formula, system, functional, remark, Zr 3d5/2 CLS relative to the substrate component [eV]
clean (1̄11)-oriented monoclinic ZrO₂ surface, "surface Zr atom (bonded to 6 O, and to F of the adsorbate; 0.9 Å below the adsorbate-free surface's top heavy atom; one of 2 alike) beside intact adsorbed octafluorocyclobutane, coverage 0.75 per nm²", PBEsol ΔSCF on r²SCAN+rVV10 geometries, "its lab check passed, but had no case like this; less sure for a transition metal in a compound", -0.04